Formula & Space group & Functional & Energy of mixing from Ti4Ir3 and Ti4Ru3 in the R-3 structure [meV/atom] \\
\hline
Ti4Ir2Ru & P-1 & r2SCAN & -43.76 \\